Calculated properties

Crystal; Symmetry; System; Theory; Remark; Formation energy [eV]
YScIn2N4; Cmmm; neutral missing yttrium atom, 32-atom cell, from the pure elements; HSE; doubtful: it includes the strain energy of another functional's geometry; 10.37
Ba4Sr5Ir; I4/mmm; neutral iridium interstitial, 30-atom cell, from the pure elements; GGA-PBEsol; -; -0.10
AgCu6; R-3; neutral Cu-on-Ag antisite, 28-atom cell, Cu-rich; r²SCAN+SOC; doubtful: it includes the strain energy of another functional's geometry; 0.13
Mg2YAg; F-43m; neutral missing silver atom, 32-atom cell, from the pure elements; HSE; doubtful: it includes the strain energy of another functional's geometry; 1.73